{"formula": "clean W(110) surface", "case": "reaction Y(MeCp)3 → C18H20Y* + H* (by C-H scission; Y(MeCp)3 = tris(methylcyclopentadienyl)yttrium) at a full inhibitor layer of (dimethylamino)trimethylsilane (bound by SiMe3(NMe2) → SiC5H14N* + ½ H2; 2.0 per nm²), 1.48 nm² cell", "xc": "rev-vdW-DF2//r²SCAN+rVV10", "remark": "not checked against measurements; the inhibitors move aside, over an unknown barrier", "transition-state energy (relative to the separated reactants) [eV]": 0.70, "activation barrier (from the adsorbed state) [eV]": 1.37, "shift of the transition-state energy by the inhibitor (inhibited less uninhibited surface, each at its best site) [eV]": 3.91, "reaction energy (from the separated reactants to the adsorbed products) [eV]": -0.08}